First-principles data

r2SCAN run on Ti on the Al site at the coincidence interface between NiAl(110) and Si-terminated 3C-SiC(111), area per solute 1.16 nm², supercell with 10:14 surface cells, rotation angle 10.9°, in-plane strains in SiC of 1.4% and -0.6% (remark: not checked against measurements; an idealized interface, with no sites tried inside the SiC; includes a transfer of charge that parted faces wouldn't have) finished: surface segregation energy from a substitutional site in bulk NiAl to the SiC fracture surface (negative if favorable) = 1.88 eV